{"formula": "IInTe", "case": "Sb_Te defect in a sheet, 25% Sb", "xc": "r²SCAN", "remark": "doubtful: the cell isn't fully relaxed", "electron affinity [eV]": 5.63}
{"formula": "PtSe₄Sn", "case": "atomically thin sheet", "xc": "GGA-PBEsol", "electron affinity [eV]": 4.62}
{"formula": "B20 CoSi", "sg": "P213", "case": "neutral Si vacancy, 32-atom cell", "xc": "GGA-PBEsol", "average outward displacement of the defect's nearest neighbors [angstrom]": -0.018, "largest displacement of a host atom [angstrom]": 0.084}
{"formula": "Ti2Ni2Cu2Al9", "sg": "P3m1", "case": "Co substituting for Ni (next to 8 Al and 3 Ti), 25% Co", "xc": "GGA-PBEsol", "average DOS within approximately ±0.4 eV of the Fermi level [states/eV per atom]": 0.461}